r2SCAN+rVV10 gives an m-Hf$_{0.5}$Zr$_{0.5}$O$_2$ (010) slab in vacuum (P21/c, 6 cation layers) (strained -1.5% along both in-plane axes, Hf and Zr on alternating atomic planes, nothing adsorbed) (remark: not checked against measurements) an average bond length d$_{avg}$ in cation layer 1 counted from the side where the vacuum level is higher of 2.069 Å, an average bond length d$_{avg}$ in cation layer 2 counted from the side where the vacuum level is higher of 2.124 Å, an average bond length d$_{avg}$ in cation layer 3 counted from the side where the vacuum level is higher of 2.119 Å, an average bond length d$_{avg}$ in cation layer 4 counted from the side where the vacuum level is higher of 2.118 Å, an average bond length d$_{avg}$ in cation layer 5 counted from the side where the vacuum level is higher of 2.125 Å and an average bond length d$_{avg}$ in cation layer 6 counted from the side where the vacuum level is higher of 2.073 Å.

r2SCAN+rVV10 predicts that an m-HfO$_2$ (001) slab in vacuum (P21/c, 2 cation layers) (equilibrium in-plane lattice, per-area values based on the as-cut area, adsorbate-free) (remark: not checked against measurements; the film left that phase as it relaxed, and what it became depends on the search) has an average bond length d$_{avg}$ in cation layer 1 from the surface (mean of both sides of the slab) of 2.043 Å.

r2SCAN+rVV10 predicts that a free-standing (001) slab of tetragonal (P42/nmc) ZrO$_2$ with 6 cation layers (hkl in the 3.6 × 3.6 × 5.2 Å cell setting, 2 NH$_3$/26 Å² adsorbed on each face) (remark: not checked against measurements; it may have no barrier to the lower form; only metastable) has an average bond length d$_{avg}$ in cation layer 1 from the surface (mean of both sides of the slab) of 2.088 Å, an average bond length d$_{avg}$ in cation layer 2 from the surface (mean of both sides of the slab) of 2.105 Å and an average bond length d$_{avg}$ in cation layer 3 from the surface (mean of both sides of the slab) of 2.132 Å.